Relaxed structures from a DFT study of a Ge dangling bond (backed by two Si and one Ge) near the interface of SiO2 on relaxed Si0.25Ge0.75(001)

They can include metastable forms and reference structures, such as a clean host or a free molecule. Learned potentials proposed many of the starting structures, and made any amorphous part.

A reaction's end (ClGe70H4O72Si66, net moment 1 μB), relaxed in r2SCAN:
213
Lattice="11.2212 0 0 0 11.2212 0 0.0683 0.5976 30.4881" pbc="T T T"
O 10.59 5.562 0.1
O 11.142 0.332 0.356
O 3.576 11.138 0.436
Ge 6.68 1.183 0.506
Ge 1.678 7.431 0.482
O 5.369 9.309 0.474
Si 4.801 4.833 0.714
Si 6.688 6.391 0.727
Si 0.971 1.5 0.832
Si 10.084 10.387 0.816
Si 9.646 4.5 0.889
Si 5.886 8.376 1.724
Si 2.766 0.382 1.819
Ge 5.671 2.945 1.926
Ge 2.909 5.821 1.87
Ge 0.098 8.652 1.95
Ge 8.346 0.192 2.032
Ge 11.046 3.043 2.124
Ge 8.316 5.754 2.321
Ge 4.177 1.609 3.326
Ge 1.459 4.413 3.332
Ge 4.3 7.266 3.287
Ge 7.051 9.825 3.324
Ge 1.581 10.029 3.31
Ge 9.864 7.278 3.415
Ge 9.707 1.597 3.525
Ge 7.015 4.197 3.586
Ge 0.037 0.136 4.747
Si 2.912 8.624 4.742
Ge 5.587 11.309 4.686
Si 2.828 3.008 4.753
Ge 5.569 5.746 4.791
Ge 0.029 5.789 4.773
Si 8.479 8.613 4.822
Si 8.432 2.941 4.991
Ge 1.436 1.598 6.13
Ge 1.47 7.223 6.12
Ge 7.061 7.17 6.141
Ge 6.992 1.487 6.19
Si 4.173 4.362 6.171
Si 9.859 4.383 6.198
Si 4.228 9.975 6.152
Si 9.855 9.978 6.17
Ge 2.843 0.156 7.541
Ge 5.629 8.593 7.535
Ge 0.025 2.983 7.565
Ge 5.582 2.956 7.551
Ge 2.813 5.769 7.558
Ge 8.456 5.763 7.574
Ge 0.025 8.589 7.558
Ge 8.457 11.34 7.577
Ge 4.2 1.573 9.011
Ge 9.838 1.57 8.984
Ge 7.045 4.33 8.976
Ge 1.432 4.357 9.005
Ge 4.214 7.194 8.965
Ge 9.827 7.19 9.003
Ge 7.047 9.948 8.998
Ge 1.45 9.969 8.992
Si 2.835 2.987 10.396
Si 8.463 2.961 10.37
Ge 5.598 5.747 10.361
Ge 11.207 5.734 10.407
Si 2.851 8.581 10.384
Si 8.428 8.579 10.39
Ge 5.629 11.368 10.406
Ge 11.237 11.364 10.403
Si 9.802 9.952 11.734
Ge 1.459 1.587 11.787
Ge 7.08 1.593 11.782
Si 9.808 4.312 11.771
Si 4.204 4.364 11.757
Ge 1.442 7.162 11.755
Ge 7.009 7.174 11.755
Si 4.23 9.948 11.76
Ge 5.647 3.048 13.145
Ge 8.392 5.708 13.119
Ge 11.175 8.545 13.096
Ge 11.229 2.974 13.197
Ge 2.822 5.722 13.19
Ge 5.579 8.559 13.195
Ge 8.474 11.35 13.174
Ge 2.894 11.365 13.157
Ge 9.793 7.078 14.515
Ge 1.391 9.951 14.46
Ge 4.34 1.585 14.566
Ge 9.841 1.562 14.627
Ge 4.131 7.179 14.65
Ge 7.081 9.908 14.584
Ge 1.438 4.324 14.674
Ge 6.974 4.455 14.673
Si 8.41 2.994 15.935
Si 8.505 8.513 15.935
Si 2.887 2.881 15.992
Ge 11.198 5.774 16.044
Si 2.657 8.569 15.959
Ge 0.078 11.334 15.998
Ge 5.756 11.355 16.011
Ge 5.552 5.911 16.163
Si 2.036 0.935 17.123
Si 10.316 9.466 17.138
Ge 3.745 10.389 17.054
Si 0.81 7.715 17.219
Si 7.239 1.551 17.334
Ge 9.868 4.183 17.421
Si 4.24 4.27 17.384
Si 7.039 7.408 17.45
H 10.885 3.145 17.917
O 8.455 0.913 18.275
O 7.715 6.295 18.417
Si 5.543 2.623 18.542
O 3.214 5.037 18.464
O 6.479 8.583 18.476
O 9.834 9.893 18.658
O 1.84 1.099 18.771
O 1.01 7.296 18.806
O 4.418 1.476 18.913
Si 8.825 5.418 19.188
Si 9.02 11.09 19.381
Si 3.041 1.577 19.756
Si 2.434 4.608 19.819
O 0.847 4.93 19.784
O 9.915 6.442 19.829
Cl 1.616 9.816 19.837
O 6.106 3.087 19.991
Si 0.292 6.444 19.968
Si 6.642 9.212 19.968
O 2.677 3.079 20.141
O 7.699 10.433 20.06
O 10.014 0.619 20.446
O 8.101 4.698 20.449
O 5.211 9.761 20.534
H 1.551 8.751 20.557
Si 6.656 4.213 20.988
O 5.576 5.417 21.008
O 7.154 8.05 21
O 2.951 5.389 21.114
O 3.269 0.861 21.166
O 0.682 7.085 21.412
O 4.104 7.597 21.424
Si 4.275 6.03 21.732
Si 4.509 9.096 21.85
Si 10.603 11.5 21.934
O 10.161 9.961 22.138
O 0.979 11.568 22.277
O 6.824 3.529 22.425
O 3.202 9.852 22.414
Si 2.588 11.368 22.431
Si 7.006 8.043 22.616
O 9.859 1.245 22.995
Si 0.577 6.866 23.02
O 5.685 8.936 22.982
O 6.877 6.528 23.161
O 4.271 5.729 23.324
O 8.288 8.627 23.347
O 11.072 5.47 23.366
Si 9.787 9.143 23.466
O 2.017 6.956 23.724
O 10.889 8.008 23.68
O 3.106 0.753 23.835
Si 6.575 3.102 23.956
O 5.18 2.329 24.143
Si 9.318 1.968 24.333
O 9.843 3.474 24.332
O 7.707 2.03 24.369
Si 3.263 6.269 24.475
Si 10.161 5.007 24.622
Si 7.215 5.979 24.657
O 6.627 4.475 24.833
O 8.823 5.901 24.782
O 9.778 10.071 24.75
Si 4.085 1.437 24.921
O 2.795 5.021 25.371
O 3.994 7.374 25.397
O 9.818 1.229 25.686
O 6.59 7.043 25.721
O 3.165 2.444 25.776
O 10.985 5.142 25.998
Si 10.27 10.93 25.984
O 4.78 11.612 25.962
O 0.662 10.845 26.127
Si 3.216 3.899 26.446
Si 5.225 7.614 26.424
O 5.225 9.179 26.856
O 4.671 4.208 27.069
Si 4.53 10.607 27.223
O 9.611 10.303 27.326
O 2.925 10.467 27.401
Si 1.447 11.069 27.53
Si 10.739 5.102 27.587
O 2.2 3.899 27.676
O 5.028 6.732 27.77
O 1.349 1.416 27.868
O 9.234 5.61 27.932
O 10.95 3.589 28.168
Si 5.254 5.185 28.209
O 6.813 4.774 28.331
O 0.583 6.132 28.256
Si 1.188 2.91 28.43
Si 10.308 9.774 28.687
O 0.648 10.247 28.676
O 5.072 11.177 28.66
O 10.34 8.177 28.886
Si 8.083 5.451 29.055
Si 0.185 7.099 29.5
O 4.528 4.994 29.641
H 7.435 2.328 29.749
O 7.542 6.848 29.731
O 9.492 10.427 29.914
O 1.563 2.892 29.993
O 8.681 4.491 30.236
Si 5.107 11.351 30.296
H 2.752 9.053 30.446

A reaction's end (ClGe70H4O72Si66, net moment 1 μB), relaxed in r2SCAN:
213
Lattice="11.2212 0 0 0 11.2212 0 0.0683 0.5976 30.4881" pbc="T T T"
O 10.561 5.591 0.104
O 11.14 0.339 0.344
O 3.575 11.133 0.432
Ge 6.673 1.188 0.497
Ge 1.669 7.437 0.474
O 5.372 9.308 0.457
Si 4.795 4.826 0.703
Si 6.683 6.387 0.711
Si 0.977 1.501 0.815
Si 10.085 10.391 0.811
Si 9.637 4.507 0.889
Si 5.883 8.376 1.708
Si 2.763 0.382 1.812
Ge 5.665 2.946 1.923
Ge 2.902 5.823 1.855
Ge 0.094 8.658 1.947
Ge 8.342 0.198 2.019
Ge 11.05 3.049 2.105
Ge 8.304 5.758 2.317
Ge 4.168 1.613 3.32
Ge 1.453 4.421 3.322
Ge 4.292 7.271 3.27
Ge 7.043 9.831 3.309
Ge 1.574 10.035 3.303
Ge 9.854 7.285 3.407
Ge 9.702 1.608 3.507
Ge 7.003 4.202 3.581
Ge 0.027 0.145 4.732
Ge 5.579 0.092 4.677
Si 2.819 3.015 4.744
Si 2.904 8.629 4.727
Ge 0.02 5.796 4.763
Ge 5.556 5.754 4.779
Si 8.468 8.622 4.812
Si 8.426 2.948 4.977
Ge 1.422 1.606 6.117
Ge 1.46 7.234 6.108
Ge 7.047 7.178 6.128
Si 4.214 9.98 6.138
Ge 6.984 1.497 6.177
Si 4.162 4.373 6.161
Si 9.847 4.391 6.186
Si 9.844 9.991 6.157
Ge 2.827 0.164 7.525
Ge 5.572 2.967 7.538
Ge 2.802 5.781 7.547
Ge 5.61 8.599 7.522
Ge 11.234 8.603 7.543
Ge 11.232 2.991 7.553
Ge 8.442 5.772 7.56
Ge 8.447 11.352 7.566
Ge 4.181 1.584 8.989
Ge 9.821 1.586 8.978
Ge 7.031 4.343 8.968
Ge 1.416 4.37 8.986
Ge 4.2 7.202 8.963
Ge 9.811 7.205 8.983
Ge 1.432 9.985 8.982
Ge 7.024 9.961 8.975
Si 2.819 3 10.374
Si 8.445 2.978 10.367
Ge 11.189 5.748 10.383
Ge 5.585 5.755 10.362
Si 2.833 8.597 10.373
Si 8.399 8.591 10.361
Ge 5.612 11.386 10.383
Ge 11.218 11.38 10.397
Si 4.187 4.362 11.748
Ge 1.42 7.17 11.733
Ge 7.002 7.189 11.749
Si 4.218 9.97 11.739
Si 9.756 9.968 11.705
Ge 1.438 1.621 11.773
Ge 7.052 1.609 11.771
Si 9.792 4.34 11.76
Ge 11.115 8.542 13.043
Ge 8.382 5.728 13.126
Ge 2.883 11.397 13.125
Ge 11.211 3.013 13.189
Ge 5.631 3.058 13.158
Ge 2.804 5.725 13.165
Ge 5.568 8.583 13.174
Ge 8.437 11.365 13.161
Ge 1.325 9.974 14.34
Ge 9.778 7.102 14.535
Ge 4.318 1.601 14.582
Ge 9.793 1.607 14.592
Ge 4.123 7.183 14.603
Ge 7.051 9.926 14.59
Ge 1.419 4.364 14.678
Ge 6.959 4.483 14.687
Si 2.579 8.572 15.801
Si 8.479 8.542 15.947
Ge 0.042 11.364 15.893
Si 2.867 2.925 15.998
Si 8.397 3.023 15.958
Ge 5.75 11.373 16.049
Ge 11.202 5.818 16.077
Ge 5.538 5.958 16.169
Ge 3.616 10.41 16.876
Si 1.95 0.978 17.067
Si 10.317 9.523 17.076
Si 0.799 7.806 17.213
Si 7.235 1.571 17.374
Ge 9.891 4.201 17.435
Si 4.252 4.303 17.388
Si 7.044 7.428 17.492
H 10.919 3.16 17.901
O 8.458 0.938 18.305
O 7.724 6.262 18.392
O 3.274 5.08 18.495
Si 5.514 2.635 18.556
O 6.544 8.577 18.571
O 9.955 9.98 18.616
O 1.767 0.996 18.716
O 0.955 7.584 18.845
O 4.335 1.531 18.881
Cl 3.329 9.546 18.883
Si 8.859 5.444 19.2
Si 9.098 11.12 19.378
Si 2.932 1.567 19.697
O 0.887 5.134 19.7
Si 2.419 4.641 19.803
O 9.918 6.516 19.81
O 2.461 3.067 20.002
O 6.086 3.09 20.005
Si 0.301 6.625 19.969
Si 6.772 9.194 20.064
O 7.842 10.394 20.084
H 0.993 9.818 20.156
O 8.128 4.689 20.438
O 10.078 0.646 20.451
O 5.425 9.809 20.727
Si 6.686 4.204 20.994
O 5.62 5.417 21.03
O 3.176 0.877 21.116
O 7.265 8.015 21.082
O 2.997 5.282 21.154
O 4.14 7.576 21.322
O 0.663 7.149 21.45
Si 4.296 6.023 21.718
Si 4.563 9.036 21.867
Si 10.609 11.471 21.944
O 10.029 9.978 22.152
O 3.238 9.82 22.337
O 0.984 11.409 22.262
O 6.869 3.498 22.42
Si 2.6 11.316 22.393
Si 7.035 7.96 22.689
O 9.956 1.274 23.006
Si 0.567 6.933 23.046
O 5.654 8.754 23.063
O 6.965 6.426 23.183
O 4.3 5.808 23.324
O 11.046 5.544 23.4
O 8.264 8.59 23.478
Si 9.747 9.168 23.51
O 2.016 6.984 23.738
O 10.904 8.088 23.725
O 3.13 0.714 23.791
Si 6.617 3.049 23.945
O 5.226 2.262 24.11
Si 9.374 1.982 24.333
O 9.849 3.503 24.311
O 7.761 1.984 24.352
Si 3.264 6.29 24.474
Si 10.175 5.023 24.655
Si 7.231 5.915 24.702
O 9.745 10.146 24.758
Si 4.103 1.401 24.884
O 6.656 4.404 24.851
O 8.831 5.885 24.902
O 2.813 5.003 25.328
O 3.961 7.375 25.445
O 9.891 1.283 25.703
O 3.195 2.432 25.725
O 6.556 6.984 25.729
O 4.772 11.577 25.944
O 11.026 5.112 26.019
Si 10.288 10.966 25.995
O 0.676 10.82 26.128
Si 3.229 3.884 26.406
Si 5.215 7.594 26.444
O 5.249 9.161 26.869
O 4.673 4.205 27.052
Si 4.538 10.586 27.217
O 9.621 10.344 27.336
O 2.936 10.427 27.405
Si 1.465 11.045 27.529
O 2.205 3.875 27.632
Si 10.756 5.075 27.603
O 5.022 6.722 27.798
O 1.382 1.394 27.857
O 9.248 5.583 27.94
O 10.966 3.562 28.185
Si 5.251 5.168 28.207
O 6.814 4.763 28.326
O 0.592 6.108 28.281
Si 1.212 2.889 28.415
O 5.073 11.181 28.648
Si 10.314 9.778 28.682
O 0.656 10.242 28.684
O 10.344 8.177 28.849
Si 8.084 5.438 29.051
Si 0.175 7.102 29.495
O 4.526 4.957 29.638
H 7.425 2.336 29.74
O 7.545 6.839 29.721
O 9.496 10.411 29.918
O 1.597 2.876 29.977
O 8.676 4.484 30.242
Si 5.106 11.352 30.284
H 2.746 9.056 30.441

A reaction's end (ClGe70H3O72Si66), relaxed in r2SCAN:
212
Lattice="11.2212 0 0 0 11.2212 0 0.0683 0.5976 30.4881" pbc="T T T"
O 10.558 5.591 0.109
O 11.137 0.332 0.346
O 3.575 11.127 0.434
Ge 6.671 1.184 0.498
Ge 1.667 7.434 0.478
O 5.373 9.304 0.456
Si 4.795 4.822 0.706
Si 6.683 6.383 0.713
Si 0.975 1.495 0.814
Si 10.083 10.385 0.815
Si 9.636 4.504 0.892
Si 5.882 8.372 1.709
Si 2.761 0.376 1.813
Ge 5.663 2.942 1.926
Ge 2.902 5.82 1.857
Ge 8.34 0.194 2.021
Ge 0.092 8.653 1.951
Ge 11.051 3.045 2.104
Ge 8.303 5.753 2.321
Ge 4.166 1.608 3.322
Ge 1.453 4.417 3.324
Ge 4.292 7.268 3.272
Ge 7.041 9.827 3.312
Ge 1.573 10.031 3.306
Ge 9.852 7.28 3.411
Ge 9.702 1.605 3.507
Ge 7.001 4.198 3.585
Ge 0.025 0.142 4.734
Si 2.817 3.012 4.746
Si 2.903 8.625 4.731
Ge 5.577 11.31 4.679
Ge 0.019 5.792 4.765
Ge 5.555 5.751 4.782
Si 8.466 8.619 4.815
Si 8.426 2.944 4.98
Ge 1.42 1.603 6.12
Ge 1.459 7.23 6.111
Ge 7.046 7.175 6.132
Si 4.212 9.977 6.142
Ge 6.983 1.493 6.179
Si 4.16 4.369 6.164
Si 9.846 4.388 6.19
Si 9.842 9.988 6.159
Ge 2.825 0.161 7.528
Ge 5.572 2.964 7.541
Ge 5.609 8.596 7.527
Ge 11.233 8.6 7.545
Ge 11.231 2.988 7.557
Ge 2.8 5.777 7.551
Ge 8.441 5.769 7.563
Ge 8.445 11.349 7.57
Ge 4.181 1.582 8.993
Ge 9.819 1.583 8.981
Ge 7.03 4.339 8.971
Ge 1.415 4.367 8.991
Ge 4.199 7.199 8.966
Ge 9.81 7.203 8.986
Ge 1.431 9.982 8.985
Ge 7.024 9.958 8.98
Si 2.819 2.998 10.379
Si 8.444 2.975 10.371
Ge 11.188 5.745 10.386
Ge 5.585 5.751 10.366
Si 2.832 8.594 10.377
Si 8.399 8.588 10.367
Ge 5.611 11.384 10.386
Ge 11.217 11.377 10.401
Ge 1.42 7.168 11.736
Si 4.218 9.968 11.742
Si 9.757 9.965 11.711
Ge 1.437 1.617 11.777
Ge 7.051 1.606 11.775
Si 9.791 4.338 11.764
Si 4.187 4.359 11.754
Ge 7.002 7.186 11.753
Ge 11.118 8.541 13.05
Ge 8.383 5.725 13.132
Ge 2.884 11.394 13.129
Ge 11.211 3.012 13.192
Ge 5.631 3.053 13.164
Ge 2.803 5.724 13.169
Ge 5.568 8.58 13.177
Ge 8.436 11.362 13.167
Ge 1.329 9.971 14.348
Ge 9.781 7.1 14.54
Ge 4.316 1.597 14.589
Ge 9.793 1.606 14.594
Ge 4.123 7.184 14.606
Ge 7.049 9.922 14.595
Ge 1.42 4.363 14.681
Ge 6.959 4.478 14.69
Si 2.583 8.571 15.813
Ge 0.042 11.365 15.895
Si 2.867 2.925 16.003
Si 8.399 3.019 15.963
Si 8.481 8.541 15.952
Ge 11.205 5.817 16.084
Ge 5.745 11.365 16.058
Ge 5.539 5.956 16.167
Ge 3.61 10.409 16.899
Si 1.947 0.981 17.075
Si 10.321 9.524 17.078
Si 0.8 7.808 17.221
Si 7.235 1.564 17.374
Ge 9.895 4.198 17.44
Si 4.253 4.305 17.389
Si 7.047 7.418 17.489
H 10.923 3.155 17.905
O 8.458 0.928 18.305
O 7.726 6.253 18.39
O 3.278 5.081 18.501
Si 5.516 2.636 18.551
O 6.542 8.565 18.568
O 9.978 9.982 18.622
O 1.76 1.004 18.724
O 4.329 1.54 18.874
O 0.944 7.606 18.856
Cl 3.292 9.569 18.913
Si 8.861 5.44 19.203
Si 9.104 11.113 19.377
Si 2.93 1.575 19.698
O 0.89 5.148 19.7
Si 2.419 4.646 19.807
O 9.915 6.516 19.815
O 2.455 3.072 20.007
O 6.09 3.086 20.001
Si 0.298 6.635 19.974
Si 6.78 9.18 20.06
O 7.854 10.376 20.079
O 8.13 4.686 20.441
O 10.077 0.643 20.453
O 5.436 9.8 20.721
Si 6.688 4.198 20.993
O 5.619 5.408 21.032
O 3.192 0.89 21.119
O 7.271 8 21.079
O 2.995 5.282 21.161
O 4.148 7.57 21.325
O 0.657 7.162 21.455
Si 4.299 6.018 21.722
Si 4.576 9.031 21.864
Si 10.616 11.464 21.941
O 10.024 9.977 22.157
O 0.997 11.367 22.209
O 3.256 9.82 22.333
O 6.87 3.488 22.416
Si 2.61 11.312 22.383
Si 7.042 7.944 22.686
O 9.998 1.274 23.015
Si 0.568 6.939 23.051
O 5.667 8.748 23.06
O 6.965 6.412 23.182
O 4.304 5.803 23.329
O 11.039 5.553 23.401
O 8.275 8.566 23.476
Si 9.748 9.166 23.515
O 2.019 6.978 23.736
O 10.917 8.101 23.737
O 3.117 0.713 23.788
Si 6.624 3.033 23.939
O 5.236 2.239 24.106
O 7.777 1.973 24.336
Si 9.39 1.979 24.334
O 9.861 3.502 24.317
Si 3.264 6.286 24.476
Si 10.175 5.025 24.659
Si 7.228 5.901 24.702
O 6.658 4.386 24.849
O 9.725 10.147 24.762
Si 4.102 1.391 24.879
O 8.826 5.876 24.909
O 2.813 5 25.33
O 3.957 7.372 25.448
O 9.896 1.281 25.709
O 3.203 2.43 25.719
O 6.549 6.969 25.727
O 4.765 11.565 25.94
O 11.029 5.118 26.021
Si 10.282 10.96 25.998
O 0.67 10.804 26.127
Si 3.233 3.879 26.406
Si 5.213 7.586 26.445
O 5.25 9.154 26.87
O 4.676 4.201 27.053
Si 4.535 10.577 27.217
O 9.616 10.34 27.34
O 2.932 10.415 27.404
Si 1.461 11.034 27.526
O 2.207 3.866 27.631
Si 10.758 5.072 27.605
O 1.381 1.386 27.846
O 5.021 6.717 27.801
O 9.25 5.578 27.942
O 10.967 3.555 28.178
Si 5.253 5.163 28.209
O 6.816 4.76 28.327
O 0.595 6.1 28.29
Si 1.212 2.88 28.409
O 5.068 11.176 28.647
Si 10.312 9.772 28.685
O 0.653 10.239 28.686
O 10.345 8.17 28.848
Si 8.086 5.434 29.053
Si 0.174 7.098 29.499
O 4.528 4.951 29.641
H 7.424 2.334 29.742
O 7.546 6.835 29.723
O 9.494 10.402 29.923
O 1.594 2.863 29.972
O 8.676 4.48 30.245
Si 5.104 11.347 30.283
H 2.743 9.054 30.445

A reaction's end (ClGe70H4O72Si66, net moment 1 μB), relaxed in HSE06:
213
Lattice="11.2212 0 0 0 11.2212 0 0.0683 0.5976 30.4881" pbc="T T T"
O 10.568 5.578 0.114
O 11.133 0.316 0.379
Ge 6.676 1.176 0.505
Ge 1.669 7.424 0.492
O 5.369 9.3 0.48
O 3.579 11.125 0.452
Si 4.8 4.839 0.735
Si 0.962 1.487 0.826
Si 6.686 6.388 0.752
Si 10.078 10.371 0.83
Si 9.637 4.504 0.902
Si 5.879 8.374 1.733
Si 2.76 0.379 1.821
Ge 5.669 2.938 1.929
Ge 2.903 5.821 1.884
Ge 8.338 0.187 2.036
Ge 0.096 8.644 1.964
Ge 11.049 3.042 2.122
Ge 8.314 5.752 2.342
Ge 4.17 1.609 3.33
Ge 1.457 4.408 3.341
Ge 4.294 7.269 3.295
Ge 7.047 9.82 3.332
Ge 1.578 10.029 3.316
Ge 9.863 7.277 3.431
Ge 9.703 1.597 3.523
Ge 7.008 4.187 3.594
Ge 0.033 0.136 4.747
Si 2.91 8.627 4.749
Ge 5.581 11.307 4.687
Si 2.826 3.007 4.76
Ge 5.564 5.745 4.791
Ge 0.027 5.784 4.78
Si 8.475 8.613 4.832
Si 8.431 2.937 4.995
Ge 1.433 1.595 6.133
Ge 1.468 7.223 6.124
Ge 7.058 7.166 6.144
Ge 6.989 1.483 6.191
Si 4.171 4.362 6.174
Si 9.856 4.38 6.201
Si 4.225 9.976 6.157
Si 9.853 9.979 6.172
Ge 2.841 0.157 7.544
Ge 5.627 8.593 7.536
Ge 0.024 2.982 7.567
Ge 5.581 2.956 7.551
Ge 2.812 5.768 7.561
Ge 8.455 5.761 7.576
Ge 0.022 8.59 7.559
Ge 8.456 11.339 7.579
Ge 4.199 1.575 9.013
Ge 9.837 1.57 8.986
Ge 7.044 4.328 8.978
Ge 1.431 4.356 9.007
Ge 4.213 7.194 8.967
Ge 9.825 7.191 9.005
Ge 7.047 9.946 8.999
Ge 1.449 9.968 8.994
Si 2.835 2.988 10.399
Si 8.463 2.962 10.371
Ge 5.598 5.748 10.361
Ge 11.208 5.736 10.407
Si 2.851 8.582 10.385
Si 8.427 8.579 10.392
Ge 5.63 11.369 10.404
Ge 11.238 11.365 10.404
Si 9.802 9.952 11.732
Ge 1.46 1.587 11.789
Ge 7.081 1.593 11.78
Si 9.808 4.314 11.768
Si 4.204 4.366 11.755
Ge 1.443 7.163 11.755
Ge 7.009 7.175 11.757
Si 4.231 9.948 11.756
Ge 5.649 3.049 13.139
Ge 8.395 5.708 13.117
Ge 11.175 8.549 13.095
Ge 11.229 2.979 13.194
Ge 2.825 5.725 13.189
Ge 5.577 8.562 13.195
Ge 8.476 11.35 13.171
Ge 2.899 11.363 13.154
Ge 9.795 7.082 14.514
Ge 1.395 9.951 14.458
Ge 4.343 1.583 14.558
Ge 9.842 1.565 14.623
Ge 7.084 9.909 14.581
Ge 1.439 4.331 14.67
Ge 6.978 4.453 14.669
Ge 4.13 7.184 14.652
Si 8.414 2.994 15.935
Si 8.508 8.516 15.935
Si 2.892 2.883 15.974
Ge 11.199 5.779 16.041
Si 2.654 8.574 15.963
Ge 0.087 11.343 15.986
Ge 5.76 11.36 16.004
Ge 5.562 5.911 16.153
Ge 3.742 10.404 17.045
Si 2.041 0.951 17.116
Si 10.321 9.479 17.126
Si 0.802 7.724 17.219
Si 7.236 1.556 17.334
Ge 9.882 4.178 17.416
Si 4.243 4.269 17.36
Si 7.05 7.399 17.445
H 10.9 3.137 17.906
O 8.438 0.923 18.289
O 3.207 5.036 18.422
O 7.739 6.285 18.398
Si 5.537 2.629 18.53
O 6.485 8.563 18.476
O 9.848 9.921 18.641
O 1.84 1.135 18.761
O 0.984 7.309 18.808
O 4.411 1.486 18.895
Si 8.833 5.405 19.183
Si 9.02 11.095 19.38
Si 3.042 1.603 19.747
Si 2.447 4.63 19.792
O 0.859 4.938 19.769
O 9.915 6.419 19.844
Cl 1.659 9.824 19.806
O 6.092 3.093 19.978
Si 0.29 6.442 19.972
Si 6.65 9.2 19.962
O 7.711 10.413 20.048
O 2.704 3.109 20.138
O 8.097 4.678 20.429
O 10.006 0.619 20.454
H 1.613 8.747 20.503
O 5.221 9.755 20.517
Si 6.657 4.201 20.981
O 5.588 5.41 21.024
O 7.152 8.047 21.003
O 2.973 5.449 21.054
O 3.266 0.888 21.156
O 0.677 7.076 21.417
O 4.155 7.609 21.486
Si 4.29 6.032 21.738
Si 4.54 9.123 21.857
Si 10.61 11.512 21.937
O 10.168 9.981 22.161
O 0.988 11.573 22.257
O 6.832 3.508 22.411
O 3.228 9.879 22.4
Si 2.596 11.385 22.419
Si 7.011 8.06 22.617
O 9.883 1.262 22.999
Si 0.578 6.871 23.024
O 5.73 9.008 22.977
O 6.827 6.56 23.181
O 4.235 5.679 23.315
O 8.32 8.591 23.329
O 11.058 5.486 23.375
Si 9.799 9.145 23.475
O 2.016 6.945 23.728
O 10.918 8.031 23.686
O 3.105 0.766 23.827
Si 6.583 3.095 23.943
O 5.208 2.292 24.132
Si 9.341 1.974 24.34
O 7.734 2.053 24.37
O 9.888 3.47 24.359
Si 3.259 6.253 24.474
Si 10.154 5.014 24.628
Si 7.193 5.978 24.654
O 6.602 4.475 24.809
O 8.798 5.879 24.758
O 9.742 10.052 24.771
Si 4.095 1.431 24.914
O 2.794 5.027 25.396
O 4.011 7.36 25.374
O 9.82 1.215 25.686
O 6.591 7.029 25.741
O 3.194 2.456 25.762
O 10.958 5.184 26.009
Si 10.253 10.915 25.993
O 4.765 11.601 25.963
O 0.643 10.81 26.125
Si 5.22 7.606 26.423
Si 3.22 3.897 26.455
O 5.209 9.171 26.85
O 4.663 4.207 27.099
Si 4.516 10.597 27.223
O 9.598 10.307 27.343
O 2.912 10.459 27.396
Si 1.433 11.054 27.519
Si 10.723 5.102 27.595
O 2.192 3.876 27.672
O 1.329 1.403 27.833
O 5.012 6.732 27.768
O 9.223 5.604 27.956
O 10.938 3.579 28.141
Si 5.244 5.194 28.228
O 0.572 6.113 28.28
Si 1.169 2.891 28.409
O 6.801 4.781 28.355
Si 10.304 9.769 28.693
O 0.64 10.247 28.677
O 5.055 11.158 28.663
O 10.346 8.174 28.876
Si 8.072 5.452 29.078
Si 0.173 7.094 29.508
H 7.432 2.323 29.748
O 4.522 5.019 29.661
O 7.533 6.844 29.756
O 9.494 10.407 29.929
O 1.534 2.859 29.971
O 8.672 4.491 30.255
Si 5.102 11.337 30.298
H 2.743 9.042 30.448
